Calculated properties

An O atom (bonded to 2 In and 1 Ga; 1.79 Å from the defect) at an O vacancy holding two H (charge +2; as one H on metal and a hydroxyl; the missing O was bonded to 3 In and 1 Zn; nearest metals In at 2.1 Å, In at 2.1 Å, In at 2.6 Å, Zn at 2.7 Å and Ga at 3.2 Å) in InGaZnO4 (amorphous, quench rate = 3 K/ps) was studied in LAK on r2SCAN geometries (remark: such values missed their lab check; a learned potential made the glass), where its ¹⁷O NMR quadrupolar coupling parameter C_Q equals 2.91 MHz.